Simulation summary

We ran DFT-HSE06 on NbRh (space group P4/mmm) (r2SCAN structure) (remark: the lattice has imaginary phonons at 295 K in one or more functionals) and found that its mean Fermi velocity is 8.00 ×10⁵ m/s.